1. tetragonal Np₄US₁₀ (space group I4/m, tetragonal): r²SCAN effective density of states in the valence band at 300 K 8.2e+20 per cm³, separation of the two highest valence bands in the VBM spin channel 0.00 eV, E_VBM − E_VBM(opposite spin) 0.74 eV
2. orthorhombic CoSr₂O₄ (space group Cmce, orthorhombic): r2SCAN+U effective density of states in the valence band at 300 K 9.7e+19 per cm³, separation of the two highest valence bands in the VBM spin channel 0.15 eV, E_VBM − E_VBM(opposite spin) 0.13 eV